DFT results

EAM (force field) run on Ti5Pd2 (I4/mmm) (remark: doubtful: it relaxed to a cell whose proportions differ from the given one's by over 8%) finished: lowest zone-center optical phonon frequency (negative if imaginary) = 98.02 cm⁻¹
PET-MAD-S 1.6 (machine-learned potential) run on Zr3GeP (Cmcm, no. 63) (remark: doubtful: it relaxed to a cell whose proportions differ from the given one's by over 8%; without LO-TO splitting) finished: highest Γ-point phonon frequency = 465 cm⁻¹
PET-OMat-S (machine-learned potential) run on Y6FeBi2 (P-62m) finished: volume = 28 Å^3/atom
HISS run on Zn3FeS4 (I-42m) finished: maximum local spin moment = 3.501 μB